Q: What does PBEsol ΔSCF on r2SCAN+rVV10 geometries give for a surface Ir atom (bonded to 9 Ir, and to P of the adsorbate; 0.1 Å above the adsorbate-free surface's top heavy atom) beside intact adsorbed PH3 on bare (111)-oriented iridium surface (surface coverage 0.98 nm⁻²) (remark: its lab check passed, but had no case like this; at best metastable, as a reacted form is lower)?
A: The Ir 4f7/2 XPS peak position on a Fermi-referenced binding-energy scale calibrated with one measured line is 60.69 eV and the Ir 4f7/2 core-level shift with respect to the substrate line is -0.12 eV.